DFT results

| Formula | Space group | System | Functional | Remark | Result |
|---|---|---|---|---|---|
| Al2B3N5 | I-4m2, no. 119 | - | mTASK | - | computed width of the largest electronic gap close to EF 3.791 eV; computed gap between the highest occupied and lowest unoccupied levels 3.791 eV |
| YRh4Ge2 (yttrium rhodium germanide) | P4_2/mnm, no. 136 | (001)-oriented surface, film thickness 7.7 Å | DFT (r2SCAN) | - | E_vac − EF 4.4 eV |
| ZrPd6Zn | P4/mmm | neutral Zr vacancy, 32-atom cell | DFT (r2SCAN) | - | density of electronic states g(E) within roughly 0.4 eV on either side of the Fermi level 0.739 states/eV per atom |
| CsRbLa2O4 (cesium rubidium lanthanum oxide) | P-6m2, no. 187 | Sr replacing La (Sr_La), 1 in every 8 substituted | r2SCAN+D3(BJ) | doubtful: it includes the strain energy of another functional's geometry | substitution energy E_sub 3.9 eV |
| AlSiO3 | P-31m | - | SevenNet-l3i5 (machine-learned potential) | - | Voigt–Reuss–Hill shear modulus 70.61 GPa; Hill-averaged Young's modulus 177.1 GPa; C11 328.6 GPa; C12 96.66 GPa; C13 49.38 GPa; C33 140.2 GPa |
| RbSb2 (rubidium antimonide) | C2/m, no. 12 | (110)-oriented surface, film thickness 4.0 Å | DFT (r2SCAN) | - | E_vac − EF 3.3 eV |
| 6H-barium ruthenium trioxide | - | F replacing O (F_O) (site 1 of 2), 1 in every 18 substituted | DFT (r2SCAN) | - | density of electronic states g(E) within roughly 0.4 eV on either side of the Fermi level 0.630 states/eV per atom |
| MgIn2Ga2 intermetallic | P4/mbm, no. 127 | - | BEEF-vdW | - | density of electronic states g(E) within roughly 0.2 eV on either side of the Fermi level 0.507 states/eV per atom |